First-principles data

Substitutional Mo on the W site in tetragonal WGe2 (space group #139) (1 in 9) was studied in MS2, where its DOS within ~0.4 eV of EF equals 0.251 states/eV per atom.
Substitutional Cd on the Mg site in beta′-MgAg (1 in 16) was studied in DFT (r2SCAN), where its DOS within ~0.4 eV of EF equals 0.262 states/eV per atom.
Substitutional B on the C site (site 2 of 3) in monoclinic Si5C3Ge2 (space group #8) (11.1% B) was studied in DFT (r2SCAN) (remark: doubtful), where its DOS within ~0.4 eV of EF equals 0.081 states/eV per atom.
Within DFT (r2SCAN), the neutral Si vacancy in EuGe2-type BaSi2 (54-atom cell) is found to have a DOS within ~0.4 eV of EF of 0.320 states/eV per atom.
Substitutional Ti on the Hf site in rhombohedral ordered Hf0.5Zr0.5C (space group #166) (1 in 7) was studied in DFT-PBE, where its DOS within ~0.4 eV of EF equals 0.158 states/eV per atom.
Within DFT-PBEsol, Ta3WMo3 (space group R3m) is found to have a DOS within ~0.4 eV of EF of 0.524 states/eV per atom.
Within DFT-PBE, a neutral Ta-on-Nb antisite in TaNb2C3 (space group P-3m1) (24-atom cell) is found to have a DOS within ~0.4 eV of EF of 0.342 states/eV per atom.
A sheet of Sn2ReWS8 was studied in rev-vdW-DF2, where its DOS within ~0.4 eV of EF equals 0.306 states/eV per atom.
rhombohedral CuZn (space group #166) was studied in DFT-PBEsol, where its DOS within ~0.4 eV of EF equals 0.247 states/eV per atom, its Drude ħω_p (rms average over x, y and z) equals 9.728 eV, its intraband plasma frequency ωp (E ∥ ab) equals 9.735 eV, its Drude ħω_p (c-axis component) equals 9.714 eV, its ρ × λ (directional average) equals 7.083 10⁻¹⁶ Ω m² and its ab-plane ρ × λ equals 7.082 10⁻¹⁶ Ω m².
Si substituting for In (next to 4 Sb) in In2Ga4AsSb5 (space group Pm) (1 in 4) was studied in DFT-PBE (remark: doubtful), where its DOS within ~0.4 eV of EF equals 0.137 states/eV per atom.
The neutral Ge vacancy (site 2 of 3) in monoclinic Ge3Bi2Te6 (space group #8) (33-atom cell) was studied in rVV10, where its DOS within ~0.4 eV of EF equals 0.240 states/eV per atom.
Within DFT-PBE, Bi substituting for Sn (next to 3 Ge and 1 Sn) in Sn3Ge2Si (space group P3m1) (1 in 12) is found to have a DOS within ~0.4 eV of EF of 0.144 states/eV per atom.
Within SCAN, the neutral Si vacancy in MnP-type PtSi (32-atom cell) is found to have a DOS within ~0.4 eV of EF of 0.227 states/eV per atom.
Substitutional Zn on the Al site (site 1 of 2) in D022 TaAl3 (6.67% Zn) was studied in DFT (LDA), where its DOS within ~0.4 eV of EF equals 0.212 states/eV per atom.
Within PBE+D3(BJ), a neutral native Au interstitial in cubic Au5Cd8 (space group #217) (26-atom cell) (remark: doubtful) is found to have a DOS within ~0.4 eV of EF of 0.223 states/eV per atom.
Within PW91, a neutral Ni-on-As antisite in nickeline (NiAs) (space group P63/mmc) (32-atom cell) is found to have a DOS within ~0.4 eV of EF of 0.629 states/eV per atom.
L12 Pd3Pt was studied in DFT-PBEsol (remark: doubtful), where its DOS within ~0.4 eV of EF equals 1.551 states/eV per atom.
tetragonal SrAg2Sn2 (space group #139) was studied in PBE+D3(BJ), where its DOS within ~0.4 eV of EF equals 0.332 states/eV per atom.
Within DFT-PBE, a neutral H interstitial in stumpflite (PtSb) (32-atom cell) is found to have a DOS within ~0.4 eV of EF of 0.467 states/eV per atom.
Substitutional Sn on the In site in hexagonal In2MnFeO6 (space group #187) (12.5% Sn) was studied in DFT (r2SCAN) (remark: not the ground state), where its DOS within ~0.4 eV of EF equals 0.131 states/eV per atom, its degree of spin polarisation around EF equals -29.46 %, its net magnetic moment of the simulation cell (spin only) equals 34.67 Bohr magnetons and its largest local magnetic moment (spin contribution) equals 3.750 Bohr magnetons.
cubic FeNi3 (space group #225) was studied in DFT-PBEsol, where its DOS within ~0.4 eV of EF equals 1.379 states/eV per atom, its degree of spin polarisation around EF equals -47.54 % and its largest local magnetic moment (spin contribution) equals 2.774 Bohr magnetons. Experimentally, FeNi3 (Cu3Au type (L1_2), Pm-3m) has an ordered moment of 2.97 μB (for Fe, 298 K, neutron diffraction and magnetization).
TaCo2Ni (space group R-3m) was studied in DFT-PBEsol, where its DOS within ~0.4 eV of EF equals 0.842 states/eV per atom, its degree of spin polarisation around EF equals -4.84 % and its largest local magnetic moment (spin contribution) equals 0.088 Bohr magnetons.
Within DFT-PBEsol, substitutional C on the B site in orthorhombic Fe2AlB2 (space group #65) (10% C) is found to have a DOS within ~0.4 eV of EF of 0.486 states/eV per atom, a degree of spin polarisation around EF of -12.58 %, a net magnetic moment of the simulation cell (spin only) of 11.98 Bohr magnetons and a largest local magnetic moment (spin contribution) of 1.262 Bohr magnetons.
A neutral B interstitial in B2 AuZn (32-atom cell) was studied in DFT-PBE, where its DOS within ~0.4 eV of EF equals 0.244 states/eV per atom.
Within LAK, Sb substituting for Ge in Ge2SiC (space group P-4m2) (1 in 16) is found to have a DOS within ~0.4 eV of EF of 0.107 states/eV per atom.
The neutral Mg vacancy in rhombohedral MgHf (space group #166) (32-atom cell) was studied in LAK, where its DOS within ~0.4 eV of EF equals 0.737 states/eV per atom.
Within DFT-PBE, orthorhombic TaMo5 (space group #65) is found to have a DOS within ~0.4 eV of EF of 0.549 states/eV per atom.
bct Sn (space group #139) was studied in DFT (LDA), where its DOS within ~0.4 eV of EF equals 0.532 states/eV per atom.
Substitutional Sb on the Sn site in tetragonal Pt6GaSn (space group #123) (1 in 4) was studied in DFT-PBE (remark: doubtful), where its DOS within ~0.4 eV of EF equals 0.424 states/eV per atom.
Within DFT-PBE, a neutral Ir-on-Ge antisite in Ir4SiGe3 (space group R3) (32-atom cell) is found to have a DOS within ~0.4 eV of EF of 0.391 states/eV per atom.
Within revTPSS, substitutional Cu on the Cr site in orthorhombic CrB (space group #63) (1 in 12) is found to have a DOS within ~0.4 eV of EF of 0.639 states/eV per atom.
Sr2Y2CP2 (space group P-6m2) was studied in DFT-PBEsol, where its DOS within ~0.4 eV of EF equals 0.277 states/eV per atom.